Calculated properties

Calculations on Co3Ge2 (11-20) (space group No. 187) (film thickness 3.9 Å) with PBEsol yield a DOS near EF (about ±0.2 eV) of 1.233 states/eV per atom, an electron spin polarization in an energy window around EF of -45.34 % and a largest on-site spin moment of 1.019 μB. With r²SCAN+rVV10, we obtain for the Al_Zr defect in HfZrS4 (space group No. 164) (sublattice concentration 1/4) (remark: doubtful: it includes the strain energy of another functional's geometry) a substitutional energy of 3.56 eV.